| Compound | Symmetry | System | Functional | Remark | Result |
|---|---|---|---|---|---|
| Cs2Ga2As2O | C2/m | - | HSE06 | - | shortest Ga nearest-neighbour distance 1.872 Å; maximum distance from Ga to its first-shell neighbors 1.872 Å |
| Hf2RuTiO8 | Cmmm | - | HSE06 | - | formation enthalpy -2.9 eV per atom |
| Na2SiP2 | #72 | - | HLE17 | - | hole conductivity effective mass (directional harmonic mean) 1.530 m_0 |
| Al4PtNi | #65 | - | PBEsol | - | bulk modulus 132 GPa |
| Si5C | #156 | - | PET-OMAD-S (machine-learned potential) | without LO-TO splitting | maximum zone-center phonon frequency (no LO-TO splitting) 727 cm-1 |
| ScAu5 | #123 | with the lattice vectors of YAu5 | HSE06 | - | mean density of states in a window of roughly ±0.2 eV centred on EF 0.359 states/eV per atom |
| TlCd2BO3BrCl | R3 | - | MACE-MPA-0 (machine-learned potential) | without LO-TO splitting | maximum zone-center phonon frequency (no LO-TO splitting) 1203 cm-1 |
| InAsSSe3 | #1 | - | PBEsol | - | hole conductivity effective mass (directional harmonic mean) 0.297 m_0; isotropic shear modulus μ (Hill approximation) 10.04 GPa; E_Hill 25.95 GPa; ν_VRH 0.293; aggregate compressional wave velocity VP 2.704 km/s |
| CaNi3ZnAl | P2/m | -0.5% uniaxial strain along [100] | r2SCAN | - | volume per atom 15 Å³/atom |
| Be2SeTe | #122 | +2.25% (100) biaxial strain, out-of-plane dimension fixed | PBEsol+D3(BJ) | - | calculated bandgap 3.3 eV |
| RbKO | #216 | - | r2SCAN | - | formation enthalpy -1.1 eV per atom |
| PbGe9 | #160 | - | MACE-MPA-0 (machine-learned potential) | - | C44 25.65 GPa; ν_VRH 0.292; aggregate compressional wave velocity VP 4.251 km/s; isotropic aggregate VS 2.303 km/s; elastic-constant Debye temperature TD 261.8 K |
| Rb2TiCl2I4 | #12 | - | PBEsol | doubtful | static dielectric constant 16 |
| Ba2ScAgO4 | P4/mmm | - | HSE06 | - | calculated minimum vertical band gap 3.331 eV |
| BeZnO2 | #122 | - | DD-r2SCANH | - | calculated minimum vertical band gap 5.780 eV |
| VB (vanadium monoboride) | #63 | with the lattice vectors of TiB | r2SCAN | - | mean density of states in a window of roughly ±0.2 eV centred on EF 0.365 states/eV per atom; mean Fermi speed 3.413 10⁵ m/s |